DFT results

r²SCAN+rVV10 run on amorphous SiO2 with 4.1 OH per nm², reaction O-SiCl3* + H2O → O-SiCl2(OH)* + HCl (co-reactant's ligand exchange; following O-H* + SiCl4 → O-SiCl3* + HCl; the grafted Si is bonded to one O of the surface), 1.45 nm² cell (remark: one patch of a glass that a learned potential made) finished: TS distance between the Si and O atoms that become bonded = 1.68 angstrom, TS distance between the H and O atoms that become bonded = 1.06 angstrom, TS distance between the H and Cl atoms that become bonded = 1.78 angstrom, transition-state interatomic distance of the O–H bond broken in the reaction, smaller of two values = 1.06 angstrom, TS bond length of the longer of the two O–H bonds that are cleaved = 1.42 angstrom, R(Si-Cl) in the transition-state geometry, bond broken = 2.41 angstrom
r²SCAN+rVV10 run on Si0.5Ge0.5(100) with each Si–Ge dimer capped by OH at Si and H at Ge, alternating sides along the row, etch step (*Ge)(*GeH)(*Si)Si(OH) + H2O(g) → (*GeH)(*Si)Si(OH)2 + *GeH (H2O breaking the Si-Ge back bond), at the Si that starts bonded to O at 1.66, Si at 2.36, Ge at 2.39 and Ge at 2.47 Å, whose 2.39 Å bond breaks, 1.22 nm² cell (remark: one random arrangement of the alloy) finished: Si-O distance at the transition state (a bond that the reaction forms) = 1.84 Å, Ge-H distance at the transition state (a bond that the reaction forms) = 2.11 Å, oxygen–hydrogen separation in the transition state for the bond that breaks = 1.03 angstrom, silicon–germanium separation in the transition state for the bond that breaks = 3.13 angstrom
r²SCAN+rVV10 run on (2×1) Si(100) with H on every dimer atom, one each, etch step (*Si)2(*SiH)SiF + H2O(g) → (*Si)2SiF(OH) + *SiH2 (H2O breaking the Si-Si dimer bond), 1.18 nm² cell finished: silicon-oxygen distance in the transition-state geometry, for the bond that forms = 1.88 angstrom, silicon-hydrogen distance in the transition-state geometry, for the bond that forms = 2.23 angstrom, interatomic O-H distance in the activated complex (bond cleaved by the reaction) = 1.01 angstrom, Si-Si interatomic distance at the saddle point, a bond the reaction breaks = 3.11 angstrom, lower bound for the TS imaginary mode (magnitude) = 235 1/cm
r²SCAN+rVV10 run on amorphous TiO2 with 4.1×10¹⁴ OH/cm², reaction C3H9Si* + H2O → C3H10OSi + H* at a full inhibitor layer of (dimethylamino)trimethylsilane (bound by SiMe3(NMe2) + H* → SiC3H9* + C2H7N; 3.4 per nm²), 1.46 nm² cell (remark: one patch of a glass that a learned potential made) finished: Si–O separation at the saddle point for the bond that forms = 1.98 angstrom, H–O separation at the saddle point for the bond that forms = 2.28 angstrom, O–H separation at the saddle point for the bond that breaks = 0.98 angstrom, Si–O separation at the saddle point for the bond that breaks = 1.89 angstrom, minimum possible magnitude of the transition state's imaginary frequency = 62 1/cm
r²SCAN+rVV10 run on β-Si3N4(0001) passivated by 6.0 NH2 and 6.0 NH per nm², etch step (*N)2SiF2 + H2O(g) → (*N)SiF2(OH) + *NH (H2O breaking the Si-N back bond; once the site has reacted with 1 HF; the site also has a dative bond to *NH2), 1.50 nm² cell finished: silicon-oxygen distance in the transition-state geometry, for the bond that forms = 1.83 angstrom, nitrogen-hydrogen distance in the transition-state geometry, for the bond that forms = 1.46 angstrom, interatomic O-H distance in the activated complex (bond cleaved by the reaction) = 1.12 angstrom, interatomic Si-N distance in the activated complex (bond cleaved by the reaction) = 2.38 angstrom, lower bound for the TS imaginary mode (magnitude) = 743 1/cm
r²SCAN+rVV10 run on hydroxylated m-ZrO2(-111) with 4.5 bridging OH/nm², reaction SiMe3(NMe2) → SiMe3* + NMe2* (SiMe3(NMe2) = (dimethylamino)trimethylsilane), 1.33 nm² cell (remark: the saddle may be that of another motion) finished: Si–O separation at the saddle point for the bond that forms = 1.88 angstrom, N–Zr separation at the saddle point for the bond that forms = 2.54 angstrom, Si–N separation at the saddle point for the bond that breaks = 2.02 angstrom, minimum possible magnitude of the transition state's imaginary frequency = 51 1/cm
r²SCAN+rVV10 run on amorphous Al2O3 with 7.2×10¹⁴ OH/cm², reaction SiPh(OMe)3 → SiPh(OMe)2* + OMe* (SiPh(OMe)3 = trimethoxy(phenyl)silane), 2.22 nm² cell (remark: one patch of a glass that a learned potential made; the slab has a lower form) finished: Si–O separation at the saddle point for the bond that forms = 1.69 angstrom, O–Al separation at the saddle point for the bond that forms = 1.80 angstrom, Si–O separation at the saddle point for the bond that breaks = 2.34 angstrom, minimum possible magnitude of the transition state's imaginary frequency = 54 1/cm
r²SCAN+rVV10 run on clean (110) facet of Mo, reaction Si(OH)(OtBu)3 → Si(OH)(OtBu)2* + OtBu* (Si(OH)(OtBu)3 = tris(tert-butoxy)(hydroxy)silane), 1.12 nm² cell (remark: crowded by its periodic images) finished: Si–O separation at the saddle point for the bond that breaks = 2.05 angstrom, minimum possible magnitude of the transition state's imaginary frequency = 137 1/cm, zero-point energy of the transition state less that of the separated reactants = -0.14 eV
r²SCAN+rVV10 run on amorphous HfO2 with 6.7×10¹⁴ OH/cm², reaction C3H9Si* + H2O → C3H10OSi + H* at a full inhibitor layer of chlorotrimethylsilane (bound by SiMe3Cl + H* → SiC3H9* + HCl; 2.5 per nm²), 1.19 nm² cell (remark: one patch of a glass that a learned potential made) finished: Si–O separation at the saddle point for the bond that forms = 2.01 angstrom, H–O separation at the saddle point for the bond that forms = 1.01 angstrom, O–H separation at the saddle point for the bond that breaks = 1.55 angstrom, Si–O separation at the saddle point for the bond that breaks = 1.82 angstrom, minimum possible magnitude of the transition state's imaginary frequency = 179 1/cm